DFT results

Crystal  Space group  System  Method  Remark  Result
strontium orthogermanate  P2₁/c  La_Sr defect, 4e (0.02, 0.0, 0.3), under optimal growth conditions for forming this defect  r2SCAN with HSE06 band edges  -  formation energy (EF = Eg/2) -0.54 eV
beta-gallium sesquioxide  -  Ti_Ga–S_O center  HSE06  S_O–Ti_Ga(+5) may not be converged; shallow levels aren't counted  max. stable charge state 5 e